Formula & Space group & System & Functional & Work function [eV] & lab value \\
\hline
Na2CaPd2 & I4/mmm & (001) surface & DFT (r2SCAN) & 2.39 & - \\
Au₂Cs₂Cu & Cmce & (010) face & r2SCAN+rVV10 & 1.81 & - \\
MgZr2Cu2 & P4/mbm & (201) surface & DFT (r2SCAN) & 3.88 & - \\
Ga₂GeNiSr & I4mm & (100) face, no spin & DFT (r2SCAN) & 3.70 & - \\
AcSn₃ & P6₃/mmc & (101̄1) face & DFT (r2SCAN) & 3.87 & - \\
ScZr4Co2Ni3Sn5 & C2 & (20-1) surface & DFT (r2SCAN) & 3.94 & - \\
GeTa₄Te₄ & Pbam & (010) face & r2SCAN+rVV10 & 4.81 & - \\
AlGaRe₂Si₂ & P4mm & (110) face & DFT (r2SCAN) & 4.42 & - \\
Co₃Ga & P6₃/mmc & (213̄0) face & DFT (r2SCAN) & 4.59 & - \\
Sc2SbS & Pnma & (102) surface & DFT (r2SCAN) & 3.48 & - \\
AuCuIn₄Mn₄Rh₆ & P2₁ & (001) face & DFT (r2SCAN) & 4.59 & - \\
AsCu₆ & P6₃/m & (112̄1) face & DFT (r2SCAN) & 4.59 & - \\
ReIrSi2 & P21 & (10-2) surface & DFT (r2SCAN) & 4.96 & - \\
BaGaO₃ScSnSr & P4/nmm & (100) face & DFT (PBEsol) & 2.56 & - \\
Re₂Zr & R3̄m & (0001) face & DFT (r2SCAN) & 3.05 & - \\
zirconium thallium carbide MAX phase & - & (101̄2) face & DFT (r2SCAN) & 3.21 & - \\
TiFeRuSi & F-43m & (110) surface, no spin & DFT (r2SCAN) & 4.38 & - \\
N₅NaNb₂Ti₂ & C2/m & (301̄) face & DFT (r2SCAN) & 2.51 & - \\
Mo3N2 & R-3m & (01-12) surface & DFT (r2SCAN) & 4.33 & - \\
Al₆Fe₂ScZr₃ & R3m & (112̄0) face & DFT (r2SCAN) & 4.22 & - \\
Hf₃NSi₃TaW & P3̄1m & (112̄2) face & DFT (PBEsol) & 4.06 & - \\
B₂CLa & Pbam & (021) face & DFT (r2SCAN) & 2.31 & - \\
MgPt₂Ti & Fm3̄m & (221) face & DFT (PBEsol) & 4.22 & - \\
TaW & Cmmm & (111) face & DFT (r2SCAN) & 4.81 & - \\
Ta3Ga2C2 & P-3m1 & (01-13) surface & DFT (r2SCAN) & 3.94 & - \\
AsGa₂Ge₉Ta₆ & C2 & (101̄) face & DFT (r2SCAN) & 4.35 & - \\
Cl₃GaNi₁₂Te₂₀ & C2/m & (001) face, no spin & r2SCAN+rVV10 & 6.19 & - \\
rock-salt TiC & Fm-3m & (100) surface & DFT (r2SCAN) & 4.61 & work function 3.8 eV ((100) face) \\
AlRhZn & I4mm & (110) face & DFT (PBEsol) & 4.83 & - \\
AlCo₄Ni₅ & Cmmm & (131) face & DFT (r2SCAN) & 4.66 & - \\
Ag₂Ta₃ & C2/m & (001) face & DFT (r2SCAN) & 4.00 & - \\
Ge₂Rh₂Sm & I4/mmm & (105) face & DFT (r2SCAN) & 3.92 & - \\